Computed values

quartz-type GaAsO4, evaluated at temperature T = 600 K by r²SCAN => upper cut-off frequency enclosing 50% of the integrated spectral thermal conductivity κ(ω) 45 cm^-1, upper cut-off frequency enclosing 90% of the integrated spectral thermal conductivity κ(ω) 126 cm^-1